Calculated properties

Compound & Symmetry & Method & Result & measured \\
\hline
GaMnNi$_{2}$ & Fm$\bar{3}$m & DFT (r2SCAN) & theoretical density 8.37 g/cm³; energy above the lowest-energy combination of other phases 11 meV per atom; atomisation energy per atom 4.22 eV/atom; density of states at the Fermi level 0.81 per eV per atom & density 8.13 g/cm³ (L21, 293 K, X-ray density from cell 5.827 A, X-ray diffraction) \\
ZrHfCa$_{2}$N$_{4}$ & P2/m & DFT (r2SCAN) & bulk modulus B$_{0}$ 178 GPa & - \\